Simulation summary

formula  case  theory  remark  removal energy at the easiest site found, with any ligands taken from the surface [eV]
InP (110) surface, bare before adsorption, with 5.4 × 10¹⁴ Cl atoms/cm² adsorbed  removal of one surface atom as InCl3(g), 1.47 nm² cell  RPBE//r2SCAN+rVV10  not checked against measurements; a rebuilt layer, which a real surface needn't reach; an upper bound  2.40